crystal	space group	system	theory	result
Cd4GeSiO8	#10	neutral silicon-on-cadmium antisite (Si_Cd) (site 1 of 2), 28-atom cell	r2SCAN	mean outward shift of the defect site's first shell of neighbours -0.222 Å; largest shift of a host atom 0.508 Å
Na3NbSe4	I-43m	(001) surface, 11.0 Å film	PBEsol	surface energy 0.23 J/m2